Computed values

compound & symmetry & case & theory & result \\
\hline
WCu2Al & P4mm, No. 99 & - & DFT-r2SCAN & resistivity times mean free path, ρλ (in the basal plane) 10.83 10⁻¹⁶ Ω m²; resistivity times mean free path, ρλ (along c) 16.90 10⁻¹⁶ Ω m² \\
BaPd2Cu3 & P6/mmm, No. 191 & - & DFT-PBEsol & resistivity times mean free path, ρλ (in the basal plane) 14.55 10⁻¹⁶ Ω m²; resistivity times mean free path, ρλ (along c) 17.31 10⁻¹⁶ Ω m²; Poisson's ratio (Hill average) 0.321; longitudinal speed of sound in a polycrystal 4.236 km/s; transverse speed of sound in a polycrystal 2.173 km/s; elastic Debye temperature 281.2 K \\
HfPS & P4/nmm, No. 129 & - & DFT-PBEsol & resistivity times mean free path, ρλ (in the basal plane) 10.86 10⁻¹⁶ Ω m²; Poisson's ratio (Hill average) 0.304; longitudinal speed of sound in a polycrystal 5.103 km/s; transverse speed of sound in a polycrystal 2.707 km/s; elastic Debye temperature 356.9 K \\
BaAg2Al & R-3m, No. 166 & on the lattice of BaCu2Al & DFT-PBEsol & resistivity times mean free path, ρλ (in the basal plane) 10.51 10⁻¹⁶ Ω m²; resistivity times mean free path, ρλ (along c) 29.89 10⁻¹⁶ Ω m² \\
SrNiGe2 & R-3m & - & DFT-r2SCAN & resistivity times mean free path, ρλ (in the basal plane) 14.38 10⁻¹⁶ Ω m²; resistivity times mean free path, ρλ (along c) 30.37 10⁻¹⁶ Ω m² \\
Au2ZnSb & R3m, No. 160 & - & DFT-r2SCAN & resistivity times mean free path, ρλ (in the basal plane) 10.17 10⁻¹⁶ Ω m²; resistivity times mean free path, ρλ (along c) 18.30 10⁻¹⁶ Ω m² \\
MgZr2Rh3 & P4/mmm, No. 123 & - & DFT-PBEsol & resistivity times mean free path, ρλ (in the basal plane) 10.71 10⁻¹⁶ Ω m²; resistivity times mean free path, ρλ (along c) 28.43 10⁻¹⁶ Ω m²; Poisson's ratio (Hill average) 0.357 \\
Si3C & R3m, No. 160 & at 5 GPa & DFT-PBEsol & resistivity times mean free path, ρλ (in the basal plane) 11.70 10⁻¹⁶ Ω m²; resistivity times mean free path, ρλ (along c) 14.12 10⁻¹⁶ Ω m² \\
La2CdCu & P4/mmm, No. 123 & on the lattice of La2AgCu & GAM & resistivity times mean free path, ρλ (in the basal plane) 13.10 10⁻¹⁶ Ω m²; resistivity times mean free path, ρλ (along c) 14.82 10⁻¹⁶ Ω m² \\
Zr2AuAg & P4mm, No. 99 & - & DFT-r2SCAN & resistivity times mean free path, ρλ (in the basal plane) 12.73 10⁻¹⁶ Ω m²; resistivity times mean free path, ρλ (along c) 17.51 10⁻¹⁶ Ω m² \\
HfZrCN & R3m & - & DFT-r2SCAN & resistivity times mean free path, ρλ (in the basal plane) 10.37 10⁻¹⁶ Ω m²; resistivity times mean free path, ρλ (along c) 11.34 10⁻¹⁶ Ω m² \\
face-centered cubic Ir & - & -0.8% biaxial strain in the (111) plane & DFT (LDA) & resistivity times mean free path, ρλ (in the basal plane) 3.708 10⁻¹⁶ Ω m²; resistivity times mean free path, ρλ (along c) 3.617 10⁻¹⁶ Ω m²; energy relative to the unstrained cell 4.545 meV/atom; mean in-plane stress, positive in tension -6.928 GPa \\